formula; system; theory; remark; core-level Te 3d5/2 binding-energy shift (relative to Te bonded to 2 Si in gaseous Te(SiMe3)2) [eV]; final-state (screening) part of the Te 3d5/2 shift (relative to Te bonded to 2 Si in gaseous Te(SiMe3)2) [eV]
low-cristobalite SiO2 (101) facet terminated by single silanols at 4.9/nm²; "Te atom (in C5H14OSbSiTe; bonded to Si and Sb) of the adsorbed product of the step O-Sb(OEt)2* + Te(SiMe3)2 → O-Sb(OEt)(Te(SiMe3))* + SiMe3(OEt) (earlier: Sb(OEt)3 binds at O-H and loses OEt as EtOH), at a coverage of 0.61/nm²"; r2SCAN ΔSCF on r2SCAN+rVV10 geometries; "not checked against measurements; the product may have lower forms; less sure, as electrons probably drifted into a level that the hole pulls down"; 0.11; -0.80